Task: estimate the GFN1-xTB (tight binding) result for AlAsB4P4 (Imm2).
Answer: volume 13.8 Å³ per atom

Task: estimate the GGA-PBEsol result for the calcium strontium lead oxide CaSrPb2O6 (P4/mmm).
Answer: volume 14.9 Å³ per atom

Task: estimate the TPSS result for SbScSe3 (R3m) (under 8 GPa pressure).
Answer: calculated E_gap 0.54 eV

Task: estimate the GGA-PBEsol result for GeO7Sc2Si (Cm) ((001)-plane biaxial strain: -3%) (remark: doubtful).
Answer: strain energy Es 13.50 meV per atom

Q: What does r2SCAN+rVV10 give for SSeZr (P-3m1)?
A: The calculated direct gap Eg,dir is 0.940 eV.

Q: What does r2SCAN meta-GGA give for GaInO3 (R32) (+1.5% uniaxial strain along [0001], other dimensions held) (remark: doubtful)?
A: The mh* (harmonic average over directions) is 2.518 m_e.

Task: estimate the PET-MAD-S 1.6 (machine-learned potential) result for the magnesium zinc oxide MgZnO2 (P-3m1) (+2.4% [11-20] uniaxial strain, lateral dimensions fixed) (remark: without LO-TO splitting).
Answer: ω_max(Γ) 653 cm⁻¹

Q: What does GGA-PBEsol give for the gallium aluminum phosphide GaAl6P7 (R3m) (in the GaAl6As7 lattice)?
A: The electron band mass is 0.13 m_e.

Q: What does PBE+SOC give for TiW intermetallic (Cmmm)?
A: The electronic density of states near the Fermi level (within about 0.2 eV) is 1.364 states/eV per atom and the average Fermi velocity is 3.828 10⁵ m/s.

Q: What does GGA-PBEsol give for BrIn3O4 (P4/mmm) (under 16 GPa pressure) (remark: doubtful)?
A: The electronic density of states near the Fermi level (within about 0.2 eV) is 0.273 states/eV per atom.

Task: estimate the GGA-PBEsol result for Cd3CoS4 (Amm2) (remark: doubtful: it includes the strain energy of another functional's geometry).
Answer: formation energy from the elements -0.43 eV atom⁻¹

Task: estimate the PET-OMat-S (machine-learned potential) result for MnFeNi2 intermetallic (Pmmm) (ε_[001] = -3.6%, uniaxial).
Answer: volume 11.4 Å³ per atom

Task: estimate the GGA-PBEsol result for TaW2Mo (P2/m) (+1% uniaxial strain along [010]).
Answer: electronic density of states near the Fermi level (within about 0.2 eV) 0.378 states/eV per atom, average Fermi velocity 7.716 10⁵ m/s, strain energy Es 1.338 meV per atom and uniaxial tensile stress (negative in compression) 3.081 GPa

Task: estimate the GGA-PBEsol result for Pt3Zn3Sn2 intermetallic (Pmm2) (ε_[100] = -2.4%, uniaxial).
Answer: volume 17.0 Å³ per atom

Task: estimate the HSE06@PBE result for cubic AsGa.
Answer: calculated direct gap Eg,dir 1.236 eV
In experiments on AsGa (F-43m), the band gap is 1.43 eV (sphalerite, at Γ).

Task: estimate the GGA-PBE result for the yttrium silver oxide YAgO2 (P6_3/mmc) ((0001)-plane biaxial strain: +3.6%).
Answer: volume 17.7 Å³ per atom